Computed values

transition-state theory on r²SCAN+rVV10 with RPBE's prefactor run on a single Sn adatom at an A step (with a square microfacet) of Ni(111) (remark: this method missed its lab check on barriers) finished: hop frequency per pathway on the terrace at 25 °C = 1.7e+10 s⁻¹, hop frequency per pathway on the terrace at 100 °C = 3.9e+10 s⁻¹
transition-state theory on r²SCAN+rVV10 with PBEsol's prefactor run on lone Bi adatom on stepped Ti(0001) at the B step (triangular microfacet) (remark: this method missed its lab check on barriers; only a scale, as the barrier is under 3 kT) finished: hop frequency per pathway on the terrace at 25 °C = 8.3e+10 s⁻¹, hop frequency per pathway on the terrace at 100 °C = 1.4e+11 s⁻¹, hop frequency per pathway on the terrace at 250 °C = 2.4e+11 s⁻¹, hop frequency per pathway on the terrace at 400 °C = 3.3e+11 s⁻¹
transition-state theory on PBEsol with r²SCAN+rVV10's prefactor run on single Au adatom at a close-packed step of W(110) (remark: the same calculation in r2SCAN+rVV10 missed its lab check on barriers) finished: hop frequency per pathway on the terrace at 25 °C = 4.4e+07 s⁻¹, hop frequency per pathway on the terrace at 100 °C = 3.3e+08 s⁻¹, hop frequency per pathway on the terrace at 250 °C = 3.3e+09 s⁻¹, hop frequency per pathway on the terrace at 400 °C = 1.2e+10 s⁻¹
transition-state theory on RPBE with PBEsol's prefactor run on single Bi adatom at a close-packed step of V(110) (remark: the same calculation in r2SCAN+rVV10 missed its lab check on barriers; the adatom is metastable, as it's lower once it enters or rearranges the surface) finished: hop frequency per pathway on the terrace at 25 °C = 1.2e+10 s⁻¹, hop frequency per pathway on the terrace at 100 °C = 2.8e+10 s⁻¹
transition-state theory on r²SCAN+rVV10 run on a single Ti adatom at an A step (with a square microfacet) of Al(111) (remark: this method missed its lab check on barriers; the adatom is metastable, as it's lower once it enters or rearranges the surface) finished: hop frequency per pathway on the terrace at 25 °C = 1.5e+10 s⁻¹, hop frequency per pathway on the terrace at 100 °C = 4.4e+10 s⁻¹, hop frequency per pathway on the terrace at 250 °C = 1.5e+11 s⁻¹
transition-state theory on PBEsol with r²SCAN+rVV10's prefactor run on single Au adatom at a close-packed step on Au(100) (remark: the same calculation in r2SCAN+rVV10 missed its lab check on barriers) finished: hop frequency per pathway on the terrace at 25 °C = 2.5 s⁻¹, hop frequency per pathway on the terrace at 100 °C = 620 s⁻¹, hop frequency per pathway on the terrace at 250 °C = 340000 s⁻¹, hop frequency per pathway on the terrace at 400 °C = 1.1e+07 s⁻¹
transition-state theory on RPBE with PBEsol's prefactor run on one Zn adatom at the A step of Pd(111), the step with a square microfacet (remark: the same calculation in r2SCAN+rVV10 missed its lab check on barriers; the slab's magnetism may be an artefact; only a scale, as the barrier is under 3 kT) finished: hop frequency per pathway on the terrace at 250 °C = 2e+11 s⁻¹, hop frequency per pathway on the terrace at 400 °C = 3.4e+11 s⁻¹
transition-state theory on PBEsol with r²SCAN+rVV10's prefactor run on lone Mg adatom on stepped Cu(111) at the B step (triangular microfacet) (remark: the same calculation in r2SCAN+rVV10 missed its lab check on barriers; only a scale, as the barrier is under 3 kT) finished: hop frequency per pathway on the terrace at 25 °C = 8e+11 s⁻¹, hop frequency per pathway on the terrace at 100 °C = 9.5e+11 s⁻¹, hop frequency per pathway on the terrace at 250 °C = 1.2e+12 s⁻¹, hop frequency per pathway on the terrace at 400 °C = 1.3e+12 s⁻¹
transition-state theory on r²SCAN+rVV10 run on one Nb adatom at the A step of Os(0001), the step with a square microfacet (remark: this method missed its lab check on barriers) finished: hop frequency per pathway on the terrace at 25 °C = 1200 s⁻¹, hop frequency per pathway on the terrace at 100 °C = 94000 s⁻¹, hop frequency per pathway on the terrace at 250 °C = 1.3e+07 s⁻¹, hop frequency per pathway on the terrace at 400 °C = 2e+08 s⁻¹
transition-state theory on r²SCAN+rVV10 run on lone Ta adatom on stepped Ir(111) at the B step (triangular microfacet) (remark: this method missed its lab check on barriers; the program warned about an electronic state) finished: hop frequency per pathway on the terrace at 25 °C = 670 s⁻¹, hop frequency per pathway on the terrace at 100 °C = 56000 s⁻¹, hop frequency per pathway on the terrace at 250 °C = 8.8e+06 s⁻¹, hop frequency per pathway on the terrace at 400 °C = 1.4e+08 s⁻¹
transition-state theory on r²SCAN+rVV10 with RPBE's prefactor run on a single In adatom at an A step (with a square microfacet) of Co(0001) (remark: this method missed its lab check on barriers; only a scale, as the barrier is under 3 kT) finished: hop frequency per pathway on the terrace at 25 °C = 8.3e+10 s⁻¹, hop frequency per pathway on the terrace at 100 °C = 1.2e+11 s⁻¹, hop frequency per pathway on the terrace at 250 °C = 1.8e+11 s⁻¹, hop frequency per pathway on the terrace at 400 °C = 2.3e+11 s⁻¹
transition-state theory on r²SCAN+rVV10 with PBEsol's prefactor run on a single Hf adatom at a B step (with a triangular microfacet) of Rh(111) (remark: this method missed its lab check on barriers; the slab's magnetism may be an artefact) finished: hop frequency per pathway on the terrace at 25 °C = 4.5e+06 s⁻¹, hop frequency per pathway on the terrace at 100 °C = 6e+07 s⁻¹, hop frequency per pathway on the terrace at 250 °C = 1.1e+09 s⁻¹, hop frequency per pathway on the terrace at 400 °C = 5.9e+09 s⁻¹
transition-state theory on PBEsol run on lone In adatom on stepped Ru(0001) at the B step (triangular microfacet) (remark: the same calculation in r2SCAN+rVV10 missed its lab check on barriers; only a scale, as the barrier is under 3 kT) finished: hop frequency per pathway on the terrace at 100 °C = 9.4e+10 s⁻¹, hop frequency per pathway on the terrace at 250 °C = 2e+11 s⁻¹, hop frequency per pathway on the terrace at 400 °C = 3e+11 s⁻¹
transition-state theory on r²SCAN+rVV10 with PBEsol's prefactor run on one Sb adatom at the A step of Hf(0001), the step with a square microfacet (remark: this method missed its lab check on barriers; the program warned about an electronic state; the slab's magnetism may be an artefact; only a scale, as the barrier is under 3 kT) finished: hop frequency per pathway on the terrace at 25 °C = 1.1e+11 s⁻¹, hop frequency per pathway on the terrace at 100 °C = 1.8e+11 s⁻¹, hop frequency per pathway on the terrace at 250 °C = 3.2e+11 s⁻¹, hop frequency per pathway on the terrace at 400 °C = 4.4e+11 s⁻¹
transition-state theory on RPBE with PBEsol's prefactor run on lone Zr adatom on stepped Pt(111) at the B step (triangular microfacet) (remark: the same calculation in r2SCAN+rVV10 missed its lab check on barriers; the adatom is metastable, as it's lower once it enters or rearranges the surface; only a scale, as the barrier is under 3 kT) finished: hop frequency per pathway on the terrace at 400 °C = 1.6e+11 s⁻¹
transition-state theory on r²SCAN+rVV10 run on a single Co adatom at a B step (with a triangular microfacet) of Zn(0001) (remark: this method missed its lab check on barriers; the adatom is metastable, as it's lower once it enters or rearranges the surface; probably depends on the cell's size; the prefactor is assumed, and may be tenfold off) finished: hop frequency per pathway on the terrace at 25 °C = 4e+09 s⁻¹, hop frequency per pathway on the terrace at 100 °C = 2.2e+10 s⁻¹, hop frequency per pathway on the terrace at 250 °C = 1.6e+11 s⁻¹, hop frequency per pathway on the terrace at 400 °C = 5.4e+11 s⁻¹
transition-state theory on RPBE with r²SCAN+rVV10's prefactor run on lone Ir adatom on stepped Re(0001) at the B step (triangular microfacet) (remark: the same calculation in r2SCAN+rVV10 missed its lab check on barriers) finished: hop frequency per pathway on the terrace at 25 °C = 220 s⁻¹, hop frequency per pathway on the terrace at 100 °C = 23000 s⁻¹, hop frequency per pathway on the terrace at 250 °C = 4.8e+06 s⁻¹, hop frequency per pathway on the terrace at 400 °C = 9.2e+07 s⁻¹
transition-state theory on PBEsol with r²SCAN+rVV10's prefactor run on one Au adatom at the A step of Ag(111), the step with a square microfacet (remark: the same calculation in r2SCAN+rVV10 missed its lab check on barriers) finished: hop frequency per pathway on the terrace at 25 °C = 3.6e+10 s⁻¹